First-principles data

With r²SCAN+rVV10, we obtain for one triplet O2 molecule in amorphous SiBCN with 8 at.% H (Si$_{28}$B$_{24}$N$_{54}$C$_{8}$H$_{10}$ model) (static geometry at the minimum-energy site of one simulation cell, centre 3 Å from the closest atom of the guest-free glass, closest contact O···H = 2.94 Å) (remark: the glass is a bond-switching model; bonds of the glass change; the search can miss sites where the gas takes an electron or reacts; counted from a lower form of the glass) a QTAIM charge of the molecule of -0.06 e, a molecular spin population as a fraction of that of the isolated molecule of 0.99, a molecular bond length d of 1.228 Å, a largest shift in position of a host atom of 0.76 Å and a glass-network distortion energy ΔE$_{dist}$ of 0.00 eV.
Calculations on one NO molecule in compacted SiO$_{2}$ glass (static geometry at the minimum-energy site of one simulation cell, centre 2.82 Å from the closest atom of the guest-free glass, closest contact N···O = 2.65 Å) with r²SCAN+rVV10 (remark: the glass is a bond-switching model; the search can miss sites where the gas takes an electron or reacts) yield a QTAIM charge of the molecule of -0.04 e, a molecular spin population as a fraction of that of the isolated molecule of 0.97, a molecular bond length d of 1.165 Å, a largest shift in position of a host atom of 0.11 Å and a glass-network distortion energy ΔE$_{dist}$ of 0.04 eV.
With r²SCAN+rVV10, we obtain for one H2 molecule in SiOₓ glass (x = 1.5, simulated as Si$_{44}$O$_{66}$) (TS geometry at one supercell's bottleneck, ringed by 7 Si and 7 O atoms and centred 2.29 Å from the nearest atom of the empty host, with a closest H–O contact of 2.36 Å) (remark: the glass is a bond-switching model) a QTAIM charge of the molecule of 0.00 e, a molecular bond length d of 0.737 Å, a largest shift in position of a host atom of 0.20 Å and a glass-network distortion energy ΔE$_{dist}$ of 0.08 eV.
Calculations on one CO2 molecule in carbon-bridged OSG (SiCOH) with bridging CH$_{2}$:O = 1:3 (model Si$_{32}$C$_{16}$O$_{48}$H$_{32}$) (static geometry at the minimum-energy site of one simulation cell, centre 2.94 Å from the closest atom of the guest-free glass, closest contact O···H = 2.75 Å) with r²SCAN+rVV10 (remark: the glass is a bond-switching model) yield a QTAIM charge of the molecule of -0.01 e, a longest molecular bond length of 1.170 Å, a largest shift in position of a host atom of 0.05 Å and a glass-network distortion energy ΔE$_{dist}$ of 0.01 eV.
Calculations on one CH4 molecule in hydrogenated amorphous SiC with 42 atomic percent hydrogen (simulated as Si$_{40}$C$_{44}$H$_{60}$) (most favorable site in one cell, center to nearest glass atom 2.35 Å before insertion, shortest contact after insertion 1.90 Å for H–H, no thermal motion) with r²SCAN+rVV10 (remark: the glass is a bond-switching model) yield a QTAIM charge of the molecule of -0.02 e, a longest molecular bond length of 1.093 Å, a largest shift in position of a host atom of 0.35 Å and a glass-network distortion energy ΔE$_{dist}$ of 0.04 eV.
Calculations on one H2 molecule in amorphous SiO2 with one OH group to six Si (modelled as Si36O75H6) (at one cell's bottleneck, in a ring of 11 Si and 11 O atoms, centred 2.32 Å from the nearest atom of the undisturbed glass, closest contact H to O 2.25 Å, at the transition state) with r²SCAN+rVV10 (remark: the glass is a bond-switching model) yield a QTAIM charge of the molecule of 0.00 e, a molecular bond length d of 0.740 Å, a largest shift in position of a host atom of 0.23 Å and a glass-network distortion energy ΔE$_{dist}$ of 0.08 eV.
With r²SCAN+rVV10, we obtain for one CO2 molecule in a-SiCN:H with 21 at.% H (modeled as Si$_{46}$N$_{32}$C$_{26}$H$_{28}$) (transition state at the bottleneck of one simulation cell, in a ring of 10 Si, 6 C and 4 N atoms, centered 1.66 Å from the nearest atom of the unperturbed glass, shortest contact O–H 2.18 Å) (remark: the glass is a bond-switching model; for the intact gas, which may also react with the glass) a QTAIM charge of the molecule of -0.05 e, a longest molecular bond length of 1.173 Å, a largest shift in position of a host atom of 0.75 Å and a glass-network distortion energy ΔE$_{dist}$ of 0.37 eV.
With r²SCAN+rVV10, we obtain for one N2 molecule in B/P co-doped amorphous silica (3 B and 2 P per 14 Si, Si$_{28}$B$_{6}$P$_{4}$O$_{75}$ supercell) (static geometry at the minimum-energy site of one simulation cell, centre 3.13 Å from the closest atom of the guest-free glass, closest contact N···O = 2.96 Å) (remark: the glass is a bond-switching model) a QTAIM charge of the molecule of 0.00 e, a molecular bond length d of 1.112 Å, a largest shift in position of a host atom of 0.06 Å and a glass-network distortion energy ΔE$_{dist}$ of 0.00 eV.
Calculations on one H2 molecule in Si$_{32}$P$_{4}$O$_{74}$ supercell representing PSG with Si/P = 8 (static geometry at the minimum-energy site of one simulation cell, centre 3.06 Å from the closest atom of the guest-free glass, closest contact H···O = 2.70 Å) with r²SCAN+rVV10 (remark: the glass is a bond-switching model) yield a QTAIM charge of the molecule of 0.01 e, a molecular bond length d of 0.747 Å, a largest shift in position of a host atom of 0.01 Å and a glass-network distortion energy ΔE$_{dist}$ of 0.00 eV.
Calculations on one NO molecule in hydrogen-free a-SiOC containing 9 at.% carbon (Si$_{42}$C$_{10}$O$_{64}$ cell) (transition state at the bottleneck of one cell, in a ring of 10 Si, 1 C and 9 O atoms, centered 2.35 Å from the nearest atom of the unperturbed glass, shortest contact N–O 2.46 Å) with r²SCAN+rVV10 (remark: the glass is a bond-switching model; the search can miss sites where the gas takes an electron or reacts) yield a QTAIM charge of the molecule of -0.01 e, a molecular spin population as a fraction of that of the isolated molecule of 0.97, a molecular bond length d of 1.169 Å, a largest shift in position of a host atom of 0.14 Å and a glass-network distortion energy ΔE$_{dist}$ of 0.12 eV.
With r²SCAN+rVV10, we obtain for one HF molecule in amorphous SiOCN with 11 at.% H (Si$_{40}$O$_{40}$N$_{18}$C$_{10}$H$_{14}$ model) (static geometry at the minimum-energy site of one simulation cell, centre 1.89 Å from the closest atom of the guest-free glass, closest contact H···O = 1.56 Å) (remark: the glass is a bond-switching model; for the intact gas, which may also react with the glass) a QTAIM charge of the molecule of -0.05 e, a molecular bond length d of 0.972 Å, a largest shift in position of a host atom of 1.04 Å and a glass-network distortion energy ΔE$_{dist}$ of 0.08 eV.
With r²SCAN+rVV10, we obtain for one CH4 molecule in hydrogenated amorphous silicon nitride (SiN:H) with 20% H (modelled as Si44N62H26) (at one cell's lowest site, centred 1.91 Å from the nearest atom of the undisturbed glass, closest contact H to H 1.91 Å, at rest) (remark: the glass is a bond-switching model) a QTAIM charge of the molecule of -0.02 e, a longest molecular bond length of 1.091 Å, a largest shift in position of a host atom of 0.47 Å and a glass-network distortion energy ΔE$_{dist}$ of 0.22 eV.
Calculations on one H2O molecule in glassy Ga$_{2}$O$_{3}$ (static geometry at the minimum-energy site of one simulation cell, centre 2.59 Å from the closest atom of the guest-free glass, closest contact H···O = 1.43 Å) with r²SCAN+rVV10 (remark: a learned potential made the glass; bonds of the glass change; for the intact gas, which may also react with the glass) yield a QTAIM charge of the molecule of 0.01 e, a longest molecular bond length of 1.075 Å, a largest shift in position of a host atom of 1.12 Å and a glass-network distortion energy ΔE$_{dist}$ of 1.38 eV.
With r²SCAN+rVV10, we obtain for one NH3 molecule in a-SiCN:H with 39 at.% H (modeled as Si$_{36}$N$_{22}$C$_{28}$H$_{54}$) (guest at the transition state in a single cell's bottleneck, centred 1.84 Å from the closest atom of the undisturbed network, shortest nonbonded contact H···H = 1.97 Å) (remark: the glass is a bond-switching model) a QTAIM charge of the molecule of 0.01 e, a longest molecular bond length of 1.020 Å, a largest shift in position of a host atom of 1.13 Å and a glass-network distortion energy ΔE$_{dist}$ of 0.21 eV.
Calculations on one CH4 molecule in organosilicate glass (SiCOH) in porous form (methyl:Si = 2:3, cell formula Si$_{27}$C$_{18}$O$_{45}$H$_{54}$) (most favorable site in one cell, center to nearest glass atom 2.82 Å before insertion, shortest contact after insertion 2.53 Å for H–H, no thermal motion) with r²SCAN+rVV10 (remark: the glass is a bond-switching model) yield a QTAIM charge of the molecule of 0.01 e, a longest molecular bond length of 1.093 Å, a largest shift in position of a host atom of 0.19 Å and a glass-network distortion energy ΔE$_{dist}$ of 0.01 eV.
Calculations on one NH3 molecule in amorphous sp²-bonded BN (at one cell's lowest site, centred 1.93 Å from the nearest atom of the undisturbed glass, closest contact N to B 1.58 Å, at rest) with r²SCAN+rVV10 (remark: the glass is a bond-switching model; bonds of the glass change; for the intact gas, which may also react with the glass) yield a QTAIM charge of the molecule of -0.03 e, a longest molecular bond length of 1.041 Å, a largest shift in position of a host atom of 0.59 Å and a glass-network distortion energy ΔE$_{dist}$ of 1.48 eV.
Calculations on one H2O molecule in glassy InGaZnO$_{4}$ (static geometry at the minimum-energy site of one simulation cell, centre 2.33 Å from the closest atom of the guest-free glass, closest contact H···O = 1.48 Å) with r²SCAN+rVV10 (remark: a learned potential made the glass; bonds of the glass change; for the intact gas, which may also react with the glass) yield a QTAIM charge of the molecule of -0.03 e, a longest molecular bond length of 1.041 Å, a largest shift in position of a host atom of 0.41 Å and a glass-network distortion energy ΔE$_{dist}$ of 0.63 eV.
With r²SCAN+rVV10, we obtain for one triplet O2 molecule in glassy HfSiO$_{4}$ (at one cell's bottleneck, in a ring of 1 Hf, 5 Si and 6 O atoms, centred 1.89 Å from the nearest atom of the undisturbed glass, closest contact O to O 2.37 Å, at the transition state) (remark: a learned potential made the glass; the search can miss sites where the gas takes an electron or reacts) a QTAIM charge of the molecule of -0.07 e, a molecular spin population as a fraction of that of the isolated molecule of 0.98, a molecular bond length d of 1.228 Å, a largest shift in position of a host atom of 0.46 Å and a glass-network distortion energy ΔE$_{dist}$ of 0.67 eV.
Calculations on one N2 molecule in glassy Si$_{4}$O$_{5}$N$_{2}$ (at one cell's bottleneck, in a ring of 7 Si, 3 N and 4 O atoms, centred 2.18 Å from the nearest atom of the undisturbed glass, closest contact N to O 2.36 Å, at the transition state) with r²SCAN+rVV10 (remark: a learned potential made the glass) yield a QTAIM charge of the molecule of -0.08 e, a molecular bond length d of 1.114 Å, a largest shift in position of a host atom of 0.41 Å and a glass-network distortion energy ΔE$_{dist}$ of 0.82 eV.
Calculations on one NO molecule in fluorosilicate glass (SiOF) with 7 atomic percent fluorine (model composition Si$_{36}$F$_{8}$O$_{68}$) (at the top of the barrier in one periodic cell's bottleneck, closest contact 2.58 Å between N of the gas and F of the glass, opening centred 2.49 Å from the nearest atom of the undisturbed structure) with r²SCAN+rVV10 (remark: the glass is a bond-switching model; the search can miss sites where the gas takes an electron or reacts) yield a QTAIM charge of the molecule of 0.00 e, a molecular spin population as a fraction of that of the isolated molecule of 0.97, a molecular bond length d of 1.166 Å, a largest shift in position of a host atom of 0.62 Å and a glass-network distortion energy ΔE$_{dist}$ of 0.10 eV.
With r²SCAN+rVV10, we obtain for one HCl molecule in hydrogenated amorphous silicon, with 10% H (modelled as H12Si108) (at one cell's lowest site, centred 2.52 Å from the nearest atom of the undisturbed glass, closest contact Cl to H 2.56 Å, at rest) (remark: a learned potential made the glass; for the intact gas, which may also react with the glass) a QTAIM charge of the molecule of -0.06 e, a molecular bond length d of 1.297 Å, a largest shift in position of a host atom of 0.09 Å and a glass-network distortion energy ΔE$_{dist}$ of 0.02 eV.
Calculations on one H2O molecule in amorphous Al2SiO5 (at one cell's lowest site, centred 2.35 Å from the nearest atom of the undisturbed glass, closest contact H to O 1.55 Å, at rest) with r²SCAN+rVV10 (remark: a learned potential made the glass; for the intact gas, which may also react with the glass) yield a QTAIM charge of the molecule of -0.06 e, a longest molecular bond length of 1.025 Å, a largest shift in position of a host atom of 0.28 Å and a glass-network distortion energy ΔE$_{dist}$ of 0.69 eV.
With r²SCAN+rVV10, we obtain for one H2 molecule in glassy Si$_{2}$N$_{2}$O (static geometry at the minimum-energy site of one simulation cell, centre 2.44 Å from the closest atom of the guest-free glass, closest contact H···O = 2.21 Å) (remark: a learned potential made the glass) a QTAIM charge of the molecule of -0.01 e, a molecular bond length d of 0.748 Å, a largest shift in position of a host atom of 0.12 Å and a glass-network distortion energy ΔE$_{dist}$ of 0.02 eV.
With r²SCAN+rVV10, we obtain for one H2O molecule in glassy Ta$_{2}$O$_{5}$ (static geometry at the minimum-energy site of one simulation cell, centre 2.45 Å from the closest atom of the guest-free glass, closest contact H···O = 1.88 Å) (remark: a learned potential made the glass; for the intact gas, which may also react with the glass) a QTAIM charge of the molecule of 0.05 e, a longest molecular bond length of 0.979 Å, a largest shift in position of a host atom of 0.21 Å and a glass-network distortion energy ΔE$_{dist}$ of 0.60 eV.